{"compound": "the reaction Si3H8* → SiH3SiHSiH3* + H* on Si-terminated TaSi2(10-12) precovered with 7.9 CH3O per nm²", "system": "1.53 nm² cell", "method": "harmonic transition-state theory on rev-vdW-DF2", "remark": "this method missed its lab check on clean surfaces' barriers; the layer has a lower arrangement that the search missed; the surface itself rearranges; counts from the reactant's rearranged layer; the top may be too high, as its layer is in a higher form than the reactant's; the search may have missed a lower arrangement of the layer; may include a further rebuilding of the surface; getting through the layer probably has a higher barrier; only an estimate, as no saddle converged; further bonds break past the saddle", "decadic logarithm of the reactive sticking coefficient at 300 °C in the absence of blocking by the layer": -16.0}